Computed values

Crystal  Symmetry  Theory  Result  expt.
orthorhombic FO7Ta3  Cmmm  r2SCAN  ΔE(VB1–VB2) 0.18 eV  -
orthorhombic AlRh2Y2Zn  Ibam  r2SCAN  mean atoms-in-molecules (AIM) basin volume for Y 16.2 Å^3; mean atoms-in-molecules (AIM) basin volume for Rh 29.9 Å^3; mean atoms-in-molecules (AIM) basin volume for Zn 14.9 Å^3; mean atoms-in-molecules (AIM) basin volume for Al 8.3 Å^3  -
half-Heusler HfPtSn  -  r2SCAN  number of electrons in occupied 5p states per Sn atom 3.0; VBM-referenced center of mass of the occupied Sn 5p partial DOS -2.97 eV  -
MgGaAl  Pnma  r2SCAN  ε″ (interband, 3 eV) 19; ε″ (interband, 5 eV) 3.2  -
orthorhombic F8Na2VY  Cmmm  r²SCAN+U  m*h,a 30 m0; b-axis hole effective mass 44 m0  -
orthorhombic ordered Mg0.75Hg0.25S  Pmn21  r²SCAN shifted to the HSE06 gap  static refractive index n(0) 2.13; ε∞ 4.55; index of refraction n for 589 nm light 2.24; Δn(λ → ∞) 0.017; Δn(589 nm) 0.022; Abbe coefficient 14  -
NaSnAsSe3  P21/m  r²SCAN+rVV10  shortest As–Se bond length 2.44 angstrom; shortest Sn–Se bond length 2.77 angstrom; shortest Na–Se bond length 2.91 angstrom  -
tetragonal Al2MnTe4  P-42m  r²SCAN+rVV10  dE_g/dP -59.2 meV/GPa; calculated ∂Eg/∂(ln V) 2.13 eV; calculated change in the smallest direct energy gap per unit volumetric strain 1.74 eV; slope of ln(magnetic moment) vs. ln(volume) 0.06; bulk modulus B 36.0 GPa  -
trigonal Br3Cl4CsMo3  P-31c  r²SCAN+U+rVV10  mean atoms-in-molecules (AIM) charge on Cs 0.87 e; mean atoms-in-molecules (AIM) charge on Mo 1.09 e; mean atoms-in-molecules (AIM) charge on Br -0.62 e; mean atoms-in-molecules (AIM) charge on Cl -0.57 e  -
orthorhombic Cs2GaI6Ti  Immm  r²SCAN+U+rVV10 shifted to the HSE06 gap  static refractive index n(0) 2.26; ε∞ 5.11; index of refraction n for 589 nm light 2.67; threshold energy for direct absorption of 1 per micrometer 2.09 eV; calculated onset–gap separation (E_onset − E_gap) 0.10 eV; threshold energy for direct absorption of 10 per micrometer 2.68 eV  -
orthorhombic PdZnZr  Immm  r2SCAN  number of electrons in occupied 4d states per Zr atom 3.3; occupied Zr 4d band center relative to the Fermi level -1.92 eV; number of electrons in occupied 4d states per Pd atom 9.3; occupied Pd 4d band center relative to the Fermi level -3.27 eV; number of electrons in occupied 3d states per Zn atom 9.9; occupied Zn 3d band center relative to the Fermi level -7.22 eV  -
monoclinic As6ScSr3Zr2  C2/m  r²SCAN+rVV10  mean interband ε″ (800–2500 nm) 12  -
orthorhombic AlLi3O5Si  Pna21  r2SCAN  electron effective mass 0.55 m0  -
tetragonal AuCa3Pd2  P4/mmm  r2SCAN  CIE 1976 lightness 83; CIELAB red-green coordinate a* 6; CIELAB b* (+ yellow, − blue) 10; C* (CIELAB color) 12  -
Bi2Sn3S8  C2/m  r²SCAN+rVV10  calculated smallest same-k valence-to-conduction gap with SOC 0.51 eV  -
orthorhombic ordered Rb0.4Li0.6F  Ibam  r2SCAN  mean atoms-in-molecules (AIM) basin volume for Rb 25.5 Å^3; mean atoms-in-molecules (AIM) basin volume for Li 3.1 Å^3; mean atoms-in-molecules (AIM) basin volume for F 18.0 Å^3  -
triclinic Ag2F8PdRu  P-1  r2SCAN  number of electrons in occupied 4d states per Ag atom 9.9; VBM-referenced center of mass of the occupied Ag 4d partial DOS -1.18 eV; number of electrons in occupied 4d states per Pd atom 8.5; VBM-referenced center of mass of the occupied Pd 4d partial DOS -1.35 eV; number of electrons in occupied 4d states per Ru atom 5.6; VBM-referenced center of mass of the occupied Ru 4d partial DOS -3.82 eV  -
Zn2SnO4  P4122  r2SCAN  electron eff. mass (ab plane) 0.25 m0; effective electron mass in the c direction 0.25 m0  Zn2SnO4 (Fd-3m): electron mass = 0.23 m_e
tetragonal As2Cu2Sr  I4/mmm  r2SCAN  bare plasma frequency ωpl 3.65 eV; root-mean-square Fermi velocity 5.47 ×10⁵ m/s; interconnect figure of merit ρλ 21.1 ×10⁻¹⁶ Ω m²; lowest plasma frequency ωp 3.28 eV; largest principal plasma frequency 3.83 eV; ρ0λ along the best axis 19.3 ×10⁻¹⁶ Ω m²  -
hexagonal BHf6Sn2  P-62m  r2SCAN  main component Vzz of the EFG tensor at B -0.98 ×10²¹ V/m²; ηQ(B) 0.00; magnitude of the B quadrupole coupling constant 0.961 MHz; highest ν_NQR(B) 0.481 MHz; main component Vzz of the EFG tensor at Sn 9.43 ×10²¹ V/m²; ηQ(Sn) 0.00  -
tetragonal Hf5Sb2V  I4/mcm  r2SCAN  magnitude of the Sb quadrupole coupling constant 196 MHz; highest ν_NQR(Sb) 53.4 MHz  -
Na5BiO5  C2/m  HSE06  calculated Eg^dir 2.64 eV; calculated Eg (with SOC) 2.48 eV; calculated smallest same-k valence-to-conduction gap with SOC 2.67 eV  -
Ag2TcBr6  R-3  r²SCAN+rVV10  energy separation to the next valence band of the same spin 0.00 eV  -
triclinic As2CoCu2O8  P-1  r²SCAN+U  energy separation to the next valence band of the same spin 0.26 eV  -
tetragonal GeMn6V  P4/mmm  r2SCAN  ρλ along the worst axis 13.7 ×10⁻¹⁶ Ω m²; spin polarization of the current 45 %  -
monoclinic C2LaRh  Cc  r2SCAN  number of electrons in occupied 5d states per La atom 1.8; occupied La 5d band center relative to the Fermi level -3.55 eV; number of electrons in occupied 4f states per La atom 0.2; occupied La 4f band center relative to the Fermi level -2.23 eV; number of electrons in occupied 4d states per Rh atom 8.0; occupied Rh 4d band center relative to the Fermi level -2.91 eV  -
Ca3Ni8In4  P63mc  r2SCAN  CIE 1976 lightness 82; CIELAB red-green coordinate a* 0.00; CIELAB b* (+ yellow, − blue) 4; C* (CIELAB color) 4  -
cubic CoFeGaNi  F-43m  r2SCAN  ε″ (interband, 3 eV) 11; ε″ (interband, 5 eV) 6.6  -
trigonal In2La2PdPt3  P3m1  r2SCAN  mean atoms-in-molecules (AIM) basin volume for La 21.0 Å^3; mean atoms-in-molecules (AIM) basin volume for Pd 21.2 Å^3; mean atoms-in-molecules (AIM) basin volume for Pt 24.7 Å^3; mean atoms-in-molecules (AIM) basin volume for In 19.6 Å^3  -
C8H13N2O5P  Pc  r²SCAN + spin-orbit coupling  VB spin splitting 0.00 meV; conduction-band spin splitting Δc 0.00 meV  -
monoclinic AsNaO6Ti2  C2/c  r2SCAN  mean atoms-in-molecules (AIM) basin volume for Na 8.2 Å^3; mean atoms-in-molecules (AIM) basin volume for Ti 8.4 Å^3; mean atoms-in-molecules (AIM) basin volume for As 15.1 Å^3; mean atoms-in-molecules (AIM) basin volume for O 16.6 Å^3  -
orthorhombic AgBa2Mg  Cmcm  r2SCAN  small-sphere absorption in water over the 400–700 nm range 33 μm²/μm³; small-sphere absorption in water over the 700–1350 nm range 7.0 μm²/μm³  -